Computed values

Crystal	Space group	Case	Theory	Remark	Formation energy [eV]
Mg3YCu8	P1, No. 1	neutral V(Cu) (site 3 of 4), 36-atom cell, from the pure elements	MS-B86bl	doubtful: it includes the strain energy of another functional's geometry	1.24
TaVN	P3m1, No. 156	neutral Vac(N), 27-atom cell, from the pure elements	PET-OMat-S (machine-learned potential)	-	2.78
Nb2WSi3C6	P3m1	neutral Si vacancy (site 1 of 3), 48-atom cell, from the pure elements	MACE-MPA-0 (machine-learned potential)	-	5.36
BaMgPdZn	R3m, No. 160	neutral Pd(i), 32-atom cell, from the pure elements	DFT-HSE06	doubtful: it includes the strain energy of another functional's geometry	-0.46